DFT results

Formula & Symmetry & Case & Functional & Remark & Result \\
\hline
Mn$_{2}$PtZn & P4mm & - & PBE & not the ground state & N(E) within ~0.2 eV of E$_{F}$ 0.608 states/eV per atom; mean carrier speed at the Fermi energy 3.144 10⁵ m/s; spin polarisation near the Fermi level 47.89 %; highest spin magnetic moment among all atomic sites 3.174 Bohr magnetons \\
PbTiN$_{2}$ & R$\bar{3}$m & at 15 GPa & PBEsol & - & N(E) within ~0.2 eV of E$_{F}$ 0.138 states/eV per atom \\
ordered Ge$_{0.5}$SiSn$_{0.5}$C & Imm2 & - & r²SCAN & - & N(E) within ~0.2 eV of E$_{F}$ 0.228 states/eV per atom \\
TaNbN & Cm & - & LDA & - & N(E) within ~0.2 eV of E$_{F}$ 0.368 states/eV per atom \\